First-principles data

At the HSE06 hybrid DFT level, the (110) surface of Sn2GeSi2 (C2/m) (8.2 Å film, hydrogen-capped) shows a theoretical VBM–CBM gap of 1.97 eV.

According to r2SCAN meta-GGA, ordered ScAs0.375P0.125Sb0.5 (#139) has a volume per atom of 22.8 Å3/atom.

At the HSE06 hybrid DFT level, HfLi4Hg (C2/m) shows a mean density of states in a window of roughly ±0.4 eV centred on EF of 0.466 states/eV per atom.

According to PET-OMat-S (machine-learned potential), γ-Ag2WO4 (#227) has a C11 of 62.51 GPa, a C12 of 67.69 GPa, a C44 of 9.25 GPa and a largest normal-mode wavenumber at the simulation cell's Brillouin-zone center of 848.4 cm-1.